[PBE0-D3(BJ)/SMD//B3LYP-D4] Si–Si bond cleavage in Si(OH)3-Si(GeH3)3 (SiGe cluster model) by H2O in aqueous solution, 3 further explicit waters, in pure water, direct path with no adduct (remark: this method missed its lab check): Gibbs energy of the reactant complex relative to the separated reactants (25 °C) = -1.8 kJ/mol, Gibbs energy of the first transition state relative to the separated reactants (Si-O forms, Si-Si breaks and H transfer, 25 °C) = 79.6 kJ/mol, Gibbs energy of the intermediate relative to the separated reactants (with the bond broken and a new group on the center, 25 °C) = 41.6 kJ/mol, Gibbs energy of the second transition state relative to the separated reactants (H transfer, 25 °C) = 42.0 kJ/mol, Gibbs energy of the product complex relative to the separated reactants (25 °C) = -65.5 kJ/mol
[ωB97M-V/C-PCM//B3LYP-D4] Zn–Te oxidation by H2O2(aq) in ZnTe modeled as the Zn(OH)(H2O)2-TeH cluster, 3 further explicit waters, etchant at 1 mol/L, multistep oxidation (remark: this method missed its lab check; includes the metal's uptake of water; the metal may hold too few waters): Gibbs energy of the reactant complex relative to the separated reactants (25 °C) = -19.0 kJ/mol, Gibbs energy of the first transition state relative to the separated reactants (Zn-O forms and H transfer, 25 °C) = 26.0 kJ/mol, Gibbs energy of the intermediate relative to the separated reactants (with the bond whole and a new group other than water on the metal, 25 °C) = -8.1 kJ/mol, Gibbs energy of the product complex relative to the separated reactants (25 °C) = -192.0 kJ/mol
[ωB97M-V/C-PCM//B3LYP-D4] aqueous cleavage of the Sn-O bond of Sn(OH)3-OSn(OH)2CH3 (a cluster model of a tin-oxo resist) by HF2⁻, 3 further explicit waters, etchant at 1 mol/L, a path on which the metal first binds the new group (remark: this method missed its lab check; includes the metal's uptake of water; the metal may hold too few waters; forms with a further bridge, which can be much lower, were left out): Gibbs energy of the reactant complex relative to the separated reactants (25 °C) = -46.9 kJ/mol, Gibbs energy of the first transition state relative to the separated reactants (Sn-F forms, 25 °C) = -27.5 kJ/mol, Gibbs energy of the first intermediate relative to the separated reactants (with the bond whole and a new group other than water on the metal, 25 °C) = -88.5 kJ/mol, Gibbs energy of the second transition state relative to the separated reactants (Sn-F forms, 25 °C) = -54.9 kJ/mol, Gibbs energy of the second intermediate relative to the separated reactants (with the bond whole and a new group other than water on the metal, 25 °C) = -113.1 kJ/mol, Gibbs energy of the third transition state relative to the separated reactants (Sn-O breaks, 25 °C) = -64.6 kJ/mol
[LC-ωPBE-D3(BJ)/SMD//B3LYP-D4] the aqueous cleavage of the Si-O bond of Si(OH)2F-OSiH3 (a cluster model of SiO2) by H3PO4, 6 further explicit waters, etchant at 1 mol/L, associative path (remark: this method missed its lab check): Gibbs energy of the reactant complex relative to the separated reactants (25 °C) = 25.8 kJ/mol, Gibbs energy of the first transition state relative to the separated reactants (Si-O forms, 25 °C) = 45.0 kJ/mol, Gibbs energy of the first intermediate relative to the separated reactants (adduct, 25 °C) = 34.8 kJ/mol, Gibbs energy of the second transition state relative to the separated reactants (H transfer, 25 °C) = 53.5 kJ/mol, Gibbs energy of the second intermediate relative to the separated reactants (adduct, 25 °C) = 51.0 kJ/mol, Gibbs energy of the third transition state relative to the separated reactants (Si-O breaks, 25 °C) = 62.5 kJ/mol
[PBE0-D3(BJ)/SMD//B3LYP-D4] scission by aqueous OH⁻ of the Zr–N bond in a ZrF3-NH2 cluster modeling the oxidized surface of zirconium nitride, 3 further explicit waters, etchant at 1 mol/L, hydrolysis (remark: this method missed its lab check; includes the metal's uptake of water; the metal may hold too few waters): Gibbs energy of the reactant complex relative to the separated reactants (25 °C) = -170.4 kJ/mol, Gibbs energy of the transition state relative to the separated reactants (Zr-N breaks, 25 °C) = -126.3 kJ/mol, Gibbs energy of the product complex relative to the separated reactants (25 °C) = -161.3 kJ/mol
[LC-ωPBE-D3(BJ)/SMD//B3LYP-D4] Ge-H bond oxidation of GeH3-H by H2O2/HCl in water, 3 further explicit waters, etchant at 1 mol/L, its parts already together, one-step oxidation (remark: this method missed its lab check): Gibbs energy of the reactant complex relative to the separated reactants (25 °C) = 23.3 kJ/mol, Gibbs energy of the transition state relative to the separated reactants (Ge-O forms, H-O forms, Ge-H breaks and O-O breaks, 25 °C) = 153.7 kJ/mol, Gibbs energy of the product complex relative to the separated reactants (25 °C) = -361.8 kJ/mol
[LC-ωPBE-D3(BJ)/SMD//B3LYP-D4] InCl2(H2O)–OIn(OH)2(H2O) + H2O (aqueous In–O cleavage, In2O3 cluster model), 3 further explicit waters, in pure water, hydrolysis (remark: this method missed its lab check; includes the metal's uptake of water; the metal may hold too few waters; forms with a further bridge, which can be much lower, were left out): Gibbs energy of the reactant complex relative to the separated reactants (25 °C) = -44.0 kJ/mol, Gibbs energy of the transition state relative to the separated reactants (In-O breaks, 25 °C) = -5.2 kJ/mol, Gibbs energy of the product complex relative to the separated reactants (25 °C) = -20.9 kJ/mol
[LC-ωPBE-D3(BJ)/SMD//B3LYP-D4] breaking of the Si-N bond in a cluster model of SiBN, SiF3-NHBH2, on reaction with H3PO4 in the aqueous phase, 3 further explicit waters, etchant at 1 mol/L, associative path (remark: this method missed its lab check): Gibbs energy of the reactant complex relative to the separated reactants (25 °C) = 30.1 kJ/mol, Gibbs energy of the first transition state relative to the separated reactants (Si-O forms, 25 °C) = 34.0 kJ/mol, Gibbs energy of the first intermediate relative to the separated reactants (adduct, 25 °C) = 8.8 kJ/mol, Gibbs energy of the second transition state relative to the separated reactants (H transfer, 25 °C) = 56.5 kJ/mol, Gibbs energy of the second intermediate relative to the separated reactants (adduct, 25 °C) = 29.2 kJ/mol, Gibbs energy of the product complex relative to the separated reactants (25 °C) = -23.5 kJ/mol
[r²SCAN-D4/SMD//B3LYP-D4] Ge-Ge bond oxidation of Ge(GeH3)2(OH)-GeH3 (germanium cluster model) by H2O2 with NH3 in aqueous solution, 3 further explicit waters, etchant at 1 mol/L, its parts already together, multistep oxidation (remark: this method missed its lab check): Gibbs energy of the reactant complex relative to the separated reactants (25 °C) = 15.7 kJ/mol, Gibbs energy of the intermediate relative to the separated reactants (adduct, 25 °C) = 35.3 kJ/mol, Gibbs energy of the second transition state relative to the separated reactants (Ge-O forms, Ge-Ge breaks, O-O breaks and H transfer, 25 °C) = 65.5 kJ/mol, Gibbs energy of the product complex relative to the separated reactants (25 °C) = -340.3 kJ/mol
[LC-ωPBE-D3(BJ)/SMD//B3LYP-D4] aqueous cleavage of the Si-Ge bond of SiH2-Ge on an edge of a ten-atom cage cut from silicon and capped with H, as on a (100) face, with Si elsewhere (a cluster model of SiGe) by OH⁻, 3 further explicit waters, etchant at 1 mol/L, direct path with no adduct (remark: this method missed its lab check): Gibbs energy of the reactant complex relative to the separated reactants (25 °C) = 32.3 kJ/mol, Gibbs energy of the first transition state relative to the separated reactants (Si-O forms, Si-Ge breaks and H transfer, 25 °C) = 59.3 kJ/mol, Gibbs energy of the intermediate relative to the separated reactants (with the bond broken and a new group on the center, 25 °C) = 26.0 kJ/mol, Gibbs energy of the second transition state relative to the separated reactants (H transfer, 25 °C) = 41.6 kJ/mol, Gibbs energy of the product complex relative to the separated reactants (25 °C) = -17.9 kJ/mol
[LC-ωPBE-D3(BJ)/SMD//B3LYP-D4] aqueous scission of the gallium–nitrogen bond in GaCl2(H2O)-NHGa(OH)2(H2O) (a molecular model for GaN) by HF in the presence of H3O⁺, 3 further explicit waters, etchant at 1 mol/L, its parts already together, a path on which the metal first binds the new group (remark: this method missed its lab check; includes the metal's uptake of water; the metal may hold too few waters; forms with a further bridge, which can be much lower, were left out): Gibbs energy of the reactant complex relative to the separated reactants (25 °C) = -33.0 kJ/mol, Gibbs energy of the first transition state relative to the separated reactants (Ga-F forms, 25 °C) = -14.5 kJ/mol, Gibbs energy of the intermediate relative to the separated reactants (with the bond whole and a new group other than water on the metal, 25 °C) = -35.3 kJ/mol, Gibbs energy of the second transition state relative to the separated reactants (Ga-N breaks, 25 °C) = 34.6 kJ/mol, Gibbs energy of the product complex relative to the separated reactants (25 °C) = -57.2 kJ/mol
[PBE0-D3(BJ)/SMD//B3LYP-D4] hydrolysis of the Si-Si bond in Si(OH)3-SiH2F (a cluster model of silicon) in aqueous solution, 3 further explicit waters, in pure water, associative path (remark: this method missed its lab check): Gibbs energy of the reactant complex relative to the separated reactants (25 °C) = 9.1 kJ/mol, Gibbs energy of the first transition state relative to the separated reactants (Si-O forms, 25 °C) = 53.7 kJ/mol, Gibbs energy of the first intermediate relative to the separated reactants (adduct, 25 °C) = 45.6 kJ/mol, Gibbs energy of the second transition state relative to the separated reactants (Si-Si breaks and H transfer, 25 °C) = 96.7 kJ/mol, Gibbs energy of the second intermediate relative to the separated reactants (with the bond broken and a new group on the center, 25 °C) = 63.9 kJ/mol, Gibbs energy of the third transition state relative to the separated reactants (3 H transfers, 25 °C) = 60.2 kJ/mol